Calculated properties

Compound & Method & Energy separation ΔE to the next valence band [eV] \\
\hline
vanadinite (Pb₅V₃O₁₂Cl) & r2SCAN & 0.00 \\